Pb2Sn2SeS3 (Fmm2) | DFT (r2SCAN) | maximum zone-centre vibrational frequency of the computational cell: 192.1 cm-1
InSe (No. 58) | PET-MAD-S 1.6+D3(BJ) (machine-learned potential) | maximum zone-centre vibrational frequency of the computational cell: 237.2 cm-1
Cd4TeSe3 (No. 215) | BLYP | maximum zone-centre vibrational frequency of the computational cell: 164.1 cm-1 | mixing energy relative to CdTe and CdSe in the F-43m structure: 12.33 meV per atom
K2Au8Sn3Ge (Fmm2) | PET-OMAD-S (machine-learned potential) | maximum zone-centre vibrational frequency of the computational cell: 162.6 cm-1